DFT (r2SCAN) gives C at the metal/ceramic-type coincidence boundary joining Cu(111) to the Si-terminated (111) face of 3C-SiC (solute at the most stable interstitial site, one per 0.72 nm², 13:9 coincidence cell, 13.9° rotation, SiC strained by -1.4% and -1.4%) (remark: not checked against measurements; an idealized interface, with no sites tried inside the SiC) a solute segregation energy, referenced to an interstitial site in bulk Cu (negative values favour segregation) of -0.48 eV.